{"compound": "4H-SiC", "system": "B_Si-B_Si associate, 4H polytype, charge -1, spin 1/2, on the hexagonal site of Si and the hexagonal site of Si, about C1 symmetry, nucleus: C with 1 B at 1.79 Å and 3 Si at 1.88 to 1.89 Å, 2.72 Å from the atom with the most spin", "method": "r²SCAN on HSE06 geometries", "remark": "in a test radical the isotropic part was over 25% off the all-electron value", "isotropic ¹³C hyperfine coupling constant [MHz]": 48.1, "axial component b of the carbon-13 hyperfine tensor (A∥ = a + 2b) [MHz]": 8.24}
{"compound": "thiophene adsorbed on amorphous HfO2 with 6.7 OH per nm²", "system": "coverage 0.84 per nm², intact", "method": "HSE06-D3//r²SCAN+rVV10", "remark": "not checked against measurements; one small patch, and a learned potential made the glass", "adsorption energy, defined as E(adsorbate/surface) − E(surface) − E(free adsorbate) [eV]": -0.97}
{"compound": "Ru (0001), bare", "system": "reaction Hf(MeCp)2Me(OMe) → C14H19HfO* + H* (by C-H scission; Hf(MeCp)2Me(OMe) = methoxo(methyl)bis(methylcyclopentadienyl)hafnium) at a full inhibitor layer of acetic acid (bound by AcOH → C2H3O2* + ½ H2; 7.6 per nm²), less one molecule per cell,, 1.57 nm² cell, gas at 10 Pa", "method": "transition-state theory on r²SCAN+rVV10", "remark": "not checked against measurements; a product has no bond to the surface, and might desorb; assumes that the H is carried off; with estimated vibrations", "log10 of the net turnover frequency in s⁻¹ at 150 °C, neglecting competing reactions": -18.1, "log10 of the net turnover frequency in s⁻¹ at 250 °C, neglecting competing reactions": -15.5, "log10 of the net turnover frequency in s⁻¹ at 350 °C, neglecting competing reactions": -13.7}
{"compound": "Cu (111), bare", "system": "(cyclopentadienyl)trimethoxohafnium adsorbed, 0.88 nm² cell", "method": "r²SCAN+rVV10", "closest Hf···Cu contact, Hf of the molecule to Cu of the surface [angstrom]": 2.89, "closest O···Cu contact, O of the molecule to Cu of the surface [angstrom]": 2.01, "relative lengthening of the molecule's most elongated Hf-O bond upon adsorption [%]": 8, "Q_Bader(adsorbate) [e]": -0.11}